DFT results

Within transition-state theory on r2SCAN+rVV10, tricarbonyl(1,3-cyclohexadiene)ruthenium adsorbed on a full inhibitor layer of acetic acid (bound by AcOH + OH* → C2H3O2* + H2O; 0.7 per nm²) on methylated amorphous SiO2 (a model of SiOCH), with 2.8 Si-CH3 and 1.4 OH per nm² (1.45 nm² cell) (remark: not checked against measurements; one patch of a glass that a learned potential made; the slab may have a lower form; with estimated vibrations) is found to have a decadic logarithm of the molecular desorption rate constant in s⁻¹ at 150 °C of 12.4.
Butylphosphonic acid adsorbed on H-terminated Si(100)-(2×1), one H per surface dimer atom (supercell area of 1.18 nm²) was studied in transition-state theory on rev-vdW-DF2//r2SCAN+rVV10 (remark: not checked against measurements), where its decadic logarithm of the molecular desorption rate constant in s⁻¹ at 150 °C equals 12.0.
Within transition-state theory on ωB97M-V//r2SCAN+rVV10, MoO2Cl2 adsorbed on (3 NH2 + 1 NH3) per 4 top Al atoms on AlN(0001) (supercell area of 1.00 nm²) (remark: not checked against measurements; includes a surface proton's move; the polar slab has an unscreened field) is found to have a decadic logarithm of the molecular desorption rate constant in s⁻¹ at 150 °C of 12.3.
Within transition-state theory on optB88-vdW//r2SCAN+rVV10, methoxo(methyl)bis(methylcyclopentadienyl)hafnium adsorbed on a full inhibitor layer of (dimethylamino)trimethylsilane (bound by SiMe3(NMe2) → SiC5H14N* + ½ H2; 2.0 per nm²) on bare W(110) (1.48 nm² cell) (remark: not checked against measurements; with estimated vibrations) is found to have a decadic logarithm of the molecular desorption rate constant in s⁻¹ at 150 °C of 10.7 and a decadic logarithm of the molecular desorption rate constant in s⁻¹ at 250 °C of 12.3.
Within transition-state theory on rev-vdW-DF2//r2SCAN+rVV10, a full inhibitor layer of pyridine (bound by pyridine → pyridine*) on amorphous Ta2O5 with 4.7 OH per nm² (1.27 nm² cell, 1.6 molecules per nm²) (remark: r2SCAN+rVV10 missed its lab check on layers' densities and losses; one more molecule would fit; one patch of a glass that a learned potential made; the slab has a lower form) is found to have a decadic logarithm of the molecular desorption rate constant in s⁻¹ at 150 °C of 4.7, a decadic logarithm of the molecular desorption rate constant in s⁻¹ at 250 °C of 7.1, a decadic logarithm of the molecular desorption rate constant in s⁻¹ at 350 °C of 8.7 and a decadic logarithm of the molecular desorption rate constant in s⁻¹ at 450 °C of 9.8.
Tricarbonyl(trimethylenemethane)ruthenium adsorbed on a full inhibitor layer of (dimethylamino)trimethylsilane (bound by SiMe3(NMe2) + H* → SiC3H9* + C2H7N; 3.0 per nm²) on hydroxylated monoclinic ZrO2(-111), with 4.5 bridging OH per nm² (1.33 nm² cell) was studied in transition-state theory on ωB97M-V//r2SCAN+rVV10 (remark: not checked against measurements; with estimated vibrations), where its decadic logarithm of the molecular desorption rate constant in s⁻¹ at 150 °C equals 12.9.
Tetrakis(dimethylamido)hafnium adsorbed on a full inhibitor layer of isopropanol (bound by iPrOH → C3H7O* + ½ H2; 3.8 per nm²) on bare Ru(0001) surface (supercell area of 1.57 nm²) was studied in transition-state theory on r2SCAN+rVV10 (remark: not checked against measurements; with estimated vibrations), where its decadic logarithm of the molecular desorption rate constant in s⁻¹ at 150 °C equals 12.8.
Within transition-state theory on rev-vdW-DF2//r2SCAN+rVV10, tricarbonyl(trimethylenemethane)ruthenium adsorbed on a full inhibitor layer of butanoic acid (bound by nPrCOOH + NH2* → C4H7O2* + NH3; 4.3 per nm²) on amorphous Si3N4 surface with 4.3 NH2 nm⁻² and 4.3 NH nm⁻² (supercell area of 1.16 nm²) (remark: not checked against measurements; one patch of a glass that a learned potential made; the slab has a lower form; with estimated vibrations) is found to have a decadic logarithm of the molecular desorption rate constant in s⁻¹ at 150 °C of 12.8.
Within transition-state theory on HSE06-D3(BJ)//r2SCAN+rVV10, HfI4 adsorbed on a full inhibitor layer of aniline (bound by aniline + OH* → C6H6N* + H2O; 4.2 per nm²) on amorphous HfO2 with 6.7 OH per nm² (1.19 nm² cell) (remark: not checked against measurements; one patch of a glass that a learned potential made; with estimated vibrations) is found to have a decadic logarithm of the molecular desorption rate constant in s⁻¹ at 150 °C of 9.1, a decadic logarithm of the molecular desorption rate constant in s⁻¹ at 250 °C of 10.7 and a decadic logarithm of the molecular desorption rate constant in s⁻¹ at 350 °C of 11.9.
Tetrakis(ethylmethylamido)hafnium adsorbed on a full inhibitor layer of ethanol (bound by EtOH → C2H5O* + ½ H2; 4.7 per nm²), less one molecule per cell, on bare Cu(111) surface (supercell area of 1.48 nm²) was studied in transition-state theory on rev-vdW-DF2//r2SCAN+rVV10 (remark: not checked against measurements; with estimated vibrations), where its decadic logarithm of the molecular desorption rate constant in s⁻¹ at 150 °C equals 12.0.
Bis(tert-butylimido)bis(dimethylamido)molybdenum adsorbed on a full inhibitor layer of acetylacetone (enol) (bound by Hacac → C5H7O2* + ½ H2; 3.3 per nm²) on bare Mo(110) surface (supercell area of 1.54 nm²) was studied in transition-state theory on r2SCAN+rVV10 (remark: not checked against measurements; with estimated vibrations), where its decadic logarithm of the molecular desorption rate constant in s⁻¹ at 150 °C equals 11.7.
MoO2Cl2 adsorbed on a full inhibitor layer of ethanol (bound by EtOH → C2H5O* + ½ H2; 6.7 per nm²) on clean TiN(100) (supercell area of 1.78 nm²) was studied in transition-state theory on rev-vdW-DF2//r2SCAN+rVV10 (remark: not checked against measurements; its electronic state is in doubt; the adsorbed precursor is ionized, so this holds only at about one per cell; with estimated vibrations), where its decadic logarithm of the molecular desorption rate constant in s⁻¹ at 250 °C equals 12.4.
Bis(ethylcyclopentadienyl)ruthenium adsorbed on a full inhibitor layer of acetic acid (bound by AcOH → C2H3O2* + ½ H2; 6.8 per nm²) on bare Co(0001) surface (supercell area of 1.47 nm²) was studied in transition-state theory on rev-vdW-DF2//r2SCAN+rVV10 (remark: not checked against measurements; with estimated vibrations), where its decadic logarithm of the molecular desorption rate constant in s⁻¹ at 150 °C equals 12.7.
Within transition-state theory on rev-vdW-DF2//r2SCAN+rVV10, Mo(CO)6 adsorbed on a full inhibitor layer of hexafluoroacetylacetone (enol) (bound by Hhfac + OH* → C5HO2F6* + H2O; 2.7 per nm²) on non-crystalline Al2O3 with 7.2 surface OH groups per square nanometer (supercell area of 1.11 nm²) (remark: not checked against measurements; one patch of a glass that a learned potential made; the slab has a lower form; with estimated vibrations) is found to have a decadic logarithm of the molecular desorption rate constant in s⁻¹ at 150 °C of 12.9.
MoO2Cl2 adsorbed on a full inhibitor layer of butylphosphonic acid (bound by BuPO3H2 + OH* → PC4H10O3* + H2O; 3.4 per nm²) on amorphous MoO3 with 4.1 × 10¹⁴ OH/cm² (model of Mo native oxide) (supercell area of 1.46 nm²) was studied in transition-state theory on optB88-vdW//r2SCAN+rVV10 (remark: not checked against measurements; one patch of a glass that a learned potential made; with estimated vibrations), where its decadic logarithm of the molecular desorption rate constant in s⁻¹ at 250 °C equals 11.3 and its decadic logarithm of the molecular desorption rate constant in s⁻¹ at 400 °C equals 12.8.
(cyclopentadienyl)trimethoxohafnium adsorbed on OH-covered Cu2O(100) (5.6 bridging OH per nm²), a model for native Cu oxide (supercell area of 1.43 nm²) was studied in transition-state theory on rev-vdW-DF2//r2SCAN+rVV10 (remark: not checked against measurements), where its decadic logarithm of the molecular desorption rate constant in s⁻¹ at 150 °C equals 11.7.